Computed values

At the r2SCAN+rVV10 level, the band of the O-H stretch of hydrogen-bonded OH bonded to two Hf (3 modes per cell) at the reacting site before the step O-H* + TiCl4 → O-TiCl3* + HCl on hydroxylated monoclinic HfO2(-111), with 2.3 terminal OH and 2.3 bridging OH per nm² (1.3 nm² cell) (remark: such values missed their lab check in r2SCAN+rVV10) shows a harmonic frequency ω of the band's lowest-frequency mode of 3109 cm^-1 and a highest harmonic normal-mode frequency within the band of 3114 cm^-1.

According to r2SCAN+rVV10, the band of the umbrella of CH3 bonded to Si (3 modes per cell) at the reacting site before the step O-SiMe3* + Al2Me6 → O-Al2Me5* + SiMe4 (earlier: SiMe3(NMe2) binds at O-H and loses NMe2 as HNMe2) on α-cristobalite SiO2(101) surface with 4.9 single silanol groups per nm² (computational cell 1.6 nm² in area) (remark: such values missed their lab check in r2SCAN+rVV10) has a harmonic frequency ω of the band's lowest-frequency mode of 1268 cm^-1 and a highest harmonic normal-mode frequency within the band of 1279 cm^-1.

At the r2SCAN+rVV10 level, the band of the bend of CH bonded to two C and Ru (the 6th highest in wavenumber of 6 such; 2 modes per cell) at the reacting site before the step C5H5* + H* → CpH (earlier: CpH dissociates at a bond to H) on adsorbate-free Ru(0001) (computational cell 1.0 nm² in area) (remark: such values missed their lab check in r2SCAN+rVV10) shows a harmonic frequency ω of the band's lowest-frequency mode of 730 cm^-1 and a highest harmonic normal-mode frequency within the band of 738 cm^-1.

At the r2SCAN+rVV10 level, the band of the Si-O stretch of OH bonded to Si (the lower in wavenumber of 2 such; 8 modes per cell) at the reacting site before the step O-H* + MoO2Cl2 → O-MoO2Cl* + HCl on 4H-SiC(0001) with one Si–OH bond at every outermost Si atom (computational cell 1.0 nm² in area) (remark: an idealized termination) shows a harmonic frequency ω of the band's lowest-frequency mode of 840 cm^-1 and a highest harmonic normal-mode frequency within the band of 866 cm^-1.

At the r2SCAN+rVV10 level, the band of the symmetric C-H stretch of CH2 bonded to C and N (2 modes per cell) at the reacting site before the step O-SiH2(NEt2)* + H2O → O-SiH2(OH)* + HNEt2 (earlier: SiH2(NEt2)2 binds at O-H and loses NEt2 as HNEt2) on amorphous InGaZnO4 surface model (OH coverage = 6.9 nm⁻²) (computational cell 1.2 nm² in area) (remark: such values missed their lab check in r2SCAN+rVV10; one small patch, and a learned potential made the glass) shows a harmonic frequency ω of the band's lowest-frequency mode of 2984 cm^-1, a highest harmonic normal-mode frequency within the band of 3004 cm^-1, a harmonic IR band position for out-of-plane polarization of 2984 cm^-1 and a harmonic wavenumber ν̃ probed by an in-plane electric field of 2993 cm^-1.

According to r2SCAN+rVV10, the band of the Si-N stretch of NH2 bonded to Si (mixed with the motion of the slab's own bonds; 6 modes per cell) at the reacting site before the step N-H* + HfBr4 → N-HfBr3* + HBr on β-Si3N4(0001) surface terminated with 6.0 NH2 and 6.0 NH per nm² (computational cell 1.5 nm² in area) (remark: such values missed their lab check in r2SCAN+rVV10) has a harmonic frequency ω of the band's lowest-frequency mode of 825 cm^-1, a highest harmonic normal-mode frequency within the band of 848 cm^-1, a harmonic IR band position for out-of-plane polarization of 848 cm^-1 and a harmonic wavenumber ν̃ probed by an in-plane electric field of 833 cm^-1.

At the r2SCAN+rVV10 level, the band of the antisymmetric C-H stretch of CH3 bonded to N (the highest in wavenumber of 3 such; 2 modes per cell) at the reacting site after the step Hf(NMe2)4 → Hf(NMe2)3* + NMe2* on bare GaN(10-10) (computational cell 1.0 nm² in area) (remark: the product may have lower forms) shows a harmonic frequency ω of the band's lowest-frequency mode of 3130 cm^-1 and a highest harmonic normal-mode frequency within the band of 3148 cm^-1.

At the r2SCAN+rVV10 level, the band of the Al-O stretch of OH bonded to Al (5 modes per cell) on OH-terminated α-Al2O3(1-102) with 4.1 terminal OH nm⁻² and 4.1 bridging OH nm⁻² (computational cell 1.2 nm² in area) (remark: such values missed their lab check in r2SCAN+rVV10) shows a harmonic frequency ω of the band's lowest-frequency mode of 673 cm^-1 and a highest harmonic normal-mode frequency within the band of 686 cm^-1.

At the r2SCAN+rVV10 level, the band of the antisymmetric deformation of SiH3 bonded to Ge (2 modes per cell) at the reacting site after the step SiH4(g) → SiH3* + H* (at the two atoms of one dimer (bare Ge and bare Ge)) on otherwise Cl-terminated Ge(001)-2×1 (computational cell 2.6 nm² in area) (remark: the product may have lower forms) shows a harmonic frequency ω of the band's lowest-frequency mode of 928 cm^-1 and a highest harmonic normal-mode frequency within the band of 934 cm^-1.

According to r2SCAN+rVV10, the band of the bend of NH bonded to three Mo (2 modes per cell) at the reacting site after the step NH2* → NH* + H* (earlier: NH2 is adsorbed alone) on adsorbate-free Mo(110) (computational cell 1.1 nm² in area) (remark: such values missed their lab check in r2SCAN+rVV10; the product may have lower forms) has a harmonic frequency ω of the band's lowest-frequency mode of 663 cm^-1 and a highest harmonic normal-mode frequency within the band of 687 cm^-1.

At the r2SCAN+rVV10 level, the band of the bend of SiH bonded to Ge and two Si (2 modes per cell) at the reacting site after the step SiH3CH3(g) → SiH2CH3* + H* (at two bonded surface atoms (bare Ge and bare Ge)) on otherwise H-covered Si(110) (1.3 nm² cell) (remark: the product may have lower forms) shows a harmonic frequency ω of the band's lowest-frequency mode of 627 cm^-1 and a highest harmonic normal-mode frequency within the band of 639 cm^-1.

According to r2SCAN+rVV10, the band of the rock of CH3 bonded to Si (mixed with the antisymmetric Si-C stretch of CH3 bonded to Si; the 2nd highest in wavenumber of 3 such; 2 modes per cell) at the reacting site before the step SiMe3* → SiMe2* + Me* (earlier: SiMe3(NMe2) dissociates at its bond to NMe2) on adsorbate-free Ir(111) (computational cell 1.0 nm² in area) (remark: such values missed their lab check in r2SCAN+rVV10) has a harmonic frequency ω of the band's lowest-frequency mode of 717 cm^-1 and a highest harmonic normal-mode frequency within the band of 737 cm^-1.

According to r2SCAN+rVV10, the band of the bend of CH bonded to two C and Co (the 3rd highest in wavenumber of 3 such; 2 modes per cell) at the reacting site after the step aniline → NHPh* + H* (aniline dissociates at a bond to H) on bare Co(0001) (0.8 nm² cell) (remark: such values missed their lab check in r2SCAN+rVV10; the product may have lower forms) has a harmonic frequency ω of the band's lowest-frequency mode of 739 cm^-1 and a highest harmonic normal-mode frequency within the band of 758 cm^-1.

At the r2SCAN+rVV10 level, the band of the bend of GeH bonded to Ge and two Si (2 modes per cell) at the reacting site before the step O-H* + Hf(NMe2)4 → O-Hf(NMe2)3* + HNMe2 on Si0.5Ge0.5(100) surface with OH on the dimer Si and H on the dimer Ge, in a zigzag pattern along each row (computational cell 1.2 nm² in area) (remark: one random arrangement of the alloy) shows a harmonic frequency ω of the band's lowest-frequency mode of 548 cm^-1 and a highest harmonic normal-mode frequency within the band of 566 cm^-1.

At the r2SCAN+rVV10 level, the band of the rock of CH3 bonded to Si (mixed with the antisymmetric Si-C stretch of CH3 bonded to Si; the lower in wavenumber of 2 such; 4 modes per cell) at the reacting site after the step SiMe3(NMe2) → SiMe3* + NMe2* on adsorbate-free Cu(110) (computational cell 1.1 nm² in area) (remark: such values missed their lab check in r2SCAN+rVV10; the product may have lower forms) shows a harmonic frequency ω of the band's lowest-frequency mode of 671 cm^-1 and a highest harmonic normal-mode frequency within the band of 734 cm^-1.